formula  case  method  bond length C-F [Å]  bond length C-C [Å]  height above the adsorbate-free surface's top heavy atom [Å]
ZrO$_{2}$(-111) (monoclinic, hydroxylated, bridging OH at 4.5 nm⁻²)  C atom (bonded to 2 F and C) of intact adsorbed hexafluorobutadiene, adsorbed at a surface density of 0.75 × 10¹⁴ per cm²  r²SCAN+rVV10  1.31  1.33  2.8